Simulation summary

compound, space group, functional, result
MnCaB2O5, P21/c, r2SCAN+U, effective mass of holes in the c direction 2.6 m_e; effective mass of holes normal to the (100) plane 44 m_e
Ba(OH)I·4H2O, P-1, r2SCAN+rVV10, hole eff. mass (15° from ab-plane normal) 1.0 m_e; effective mass of holes at 15° to the a-axis 12 m_e
YbO2H2Cl, Pnma, r2SCAN+rVV10, "effective mass of holes in the c direction 1.0 m_e; a-axis hole mass m_h,a 3.9 m_e; effective hole mass parallel to b 5.2 m_e"
Ga2Bi2Rb2O7, P-3m1, r2SCAN, effective mass of holes in the a–b plane 12 m_e
MnCsGe2Br8, P-1, r2SCAN+U+rVV10, effective hole mass at 23 degrees from the direction perpendicular to the a–c plane 1.5 m_e; effective mass of holes at 7° to the a-axis 3.3 m_e; effective hole mass 16° away from the [011] direction 4.5 m_e
IrTlK2Br6, R-3, r2SCAN+rVV10, effective mass of holes in the a–b plane 2.6 m_e; effective mass of holes in the c direction 2.5 m_e
ZnFe3O13P3, P21/m, r2SCAN+U, effective hole mass parallel to b 1.5 m_e
Ag3SbCl8, C222, r2SCAN+rVV10, "a-axis hole mass m_h,a 0.63 m_e; effective mass of holes in the c direction 1.4 m_e; effective hole mass parallel to b 14 m_e"
Tl2KFrCl8, I-4, r2SCAN+rVV10, effective mass of holes in the a–b plane 9.9 m_e; effective mass of holes in the c direction 25 m_e
Mo2BiAgO8, I-4m2, r2SCAN, effective mass of holes in the a–b plane 3.3 m_e; effective mass of holes in the c direction 4.8 m_e
Cd2Rb2Po2S, C2/m, r2SCAN+rVV10, effective hole mass parallel to b 0.24 m_e; m* of holes at 11° from the c-axis 3.2 m_e; effective mass of holes at 11° to the bc-plane normal 6.0 m_e
Rb4H3Cl, Cmmm, r2SCAN+rVV10, "effective mass of holes in the c direction 1.3 m_e; a-axis hole mass m_h,a 1.5 m_e; effective hole mass parallel to b 1.5 m_e"
Co2Ca3O7, Cc, r2SCAN+U, hole eff. mass (2° from ab-plane normal) 2.2 m_e; effective hole mass parallel to b 11 m_e; effective mass of holes at 2° to the a-axis 21 m_e
Y3ErTl4S8, R-3m, r2SCAN+rVV10, effective mass of holes in the a–b plane 0.61 m_e; effective mass of holes in the c direction 0.20 m_e
In2TeO6, Pnnm, r2SCAN, "effective mass of holes in the c direction 2.1 m_e; a-axis hole mass m_h,a 8.6 m_e; effective hole mass parallel to b 16 m_e"
C22H18CdN8O8, P-1, r2SCAN+rVV10, m* of holes at 17° from the c-axis 7.2 m_e; effective mass of holes at 23° to the a-axis 12 m_e
CrNiSbO6, P42nm, r2SCAN+U, effective mass of holes in the a–b plane 1.7 m_e
CsLuNiO3, Cmcm, r2SCAN+U, "effective mass of holes in the c direction 1.8 m_e; a-axis hole mass m_h,a 7.0 m_e; effective hole mass parallel to b 14 m_e"
IrGaCl6, C2, r2SCAN+rVV10, effective mass of holes at 11° to the a-axis 1.9 m_e; hole eff. mass (11° from ab-plane normal) 2.8 m_e; effective hole mass parallel to b 2.9 m_e
Ti3Cu3La3Sr6O20, Cm, r2SCAN, effective hole mass parallel to b 0.43 m_e; effective mass of holes in the c direction 0.96 m_e
YBa3Sb3, C2/c, r2SCAN+rVV10, effective mass of holes at 11° to the a-axis 0.13 m_e; hole eff. mass (11° from ab-plane normal) 0.38 m_e; effective hole mass parallel to b 0.40 m_e
Ag2Sr5O8, I4/mmm, r2SCAN, effective mass of holes in the a–b plane 4.0 m_e; effective mass of holes in the c direction 2.9 m_e
BaLi2GeTe3S, Cm, r2SCAN+rVV10, m* of holes at 13° from the c-axis 1.8 m_e; hole effective mass perpendicular to that direction 0.54 m_e
Bi2CaF8, I4/mmm, r2SCAN, effective mass of holes in the a–b plane 3.4 m_e; effective mass of holes in the c direction 3.2 m_e